Calculated properties

Crystal, Symmetry, System, lab value, Functional, Remark, Result
SbBa₃, "Fm3̄m, no. 225", -, -, BLYP, -, min. optical phonon freq. at Γ (imag. as negative) 44.47 cm-1
Cu-Pd-Sn compound Cu₂PdSn, "F4̄3m, no. 216", -, -, RPBE, -, density of states N(E) averaged over approximately EF ± 0.2 eV 0.309 states/eV per atom; average Fermi velocity 10.64 10⁵ m/s
osbornite (TiN), -, -, bulk modulus = 277 GPa, MS2, -, bulk modulus K 308 GPa
Bi5SbTe9, -, "sheet, +1% biaxial strain in its plane", -, GGA-PBEsol, -, total energy per atom referenced to zero strain 1.382 meV atom⁻¹; average in-plane stress (tensile positive) 0.687 N/m
potassium chromium oxide K₂Cr₆O₁₃, "C2/m, no. 12", -, -, PBE+U, -, maximum local spin moment 2.550 Bohr magnetons
ordered Mg₀.₇₅Cd₀.₂₅O, "Pm3̄m, no. 221", constrained to the Mg₃ZnO₄ lattice, -, HSEsol, -, calculated Eg 3.0 eV
BiPd, P63/mmc, "+2.4% uniaxial strain along [1-100], other dimensions held", -, GGA-PBEsol, -, density of states N(E) averaged over approximately EF ± 0.2 eV 0.505 states/eV per atom; average Fermi velocity 8.245 10⁵ m/s; total energy per atom referenced to zero strain 5.048 meV atom⁻¹; longitudinal stress in uniaxial tension (+) or compression (−) 2.923 GPa
ordered TiS₀.₇₅SeTe₀.₂₅, "P3m1, no. 156", -, -, GFN1-xTB (tight binding), doubtful: it relaxed to a cell whose proportions differ from the given one's by over 8%; without LO-TO splitting, maximum zone-center phonon frequency (no LO-TO splitting) 352 cm-1
zinc-blende Si₀.₅Ge₀.₅, -, -, -, DFT-LDA, -, volume 21 Å³/atom
Ag2NiGaF7, Imma, -, -, PBE+U, -, formation enthalpy -2.2 eV per atom
Cd2SeTe, P3m1, -, -, DFT-LDA, doubtful: the gap is so narrow that the bands may be crossed or inverted, calculated Eg 0.1 eV
RuNi, R-3m, +3% biaxial strain in the (0001) plane, -, r²SCAN, -, calculated Eg 0.0 eV
calcium zinc fluoride Ca₃ZnF₈, "Cmmm, no. 65", -, -, GGA-PBEsol, -, formation enthalpy -3.5 eV per atom
W3TaS2Se6, P3m1, -, -, GFN1-xTB (tight binding), -, volume 18 Å³/atom
hafnium tungsten oxide HfWO₅, "I4mm, no. 107", -, -, r²SCAN, -, calculated minimum direct band gap 1.926 eV
Mn-Sn-Bi compound Mn₆SnBi, "P6̄m2, no. 187", "-3% (112̄0) biaxial strain, out-of-plane dimension fixed", -, PET-OMat-S (machine-learned potential), -, total energy per atom referenced to zero strain 35.69 meV atom⁻¹; ⟨σ∥⟩ (tension positive) -15.61 GPa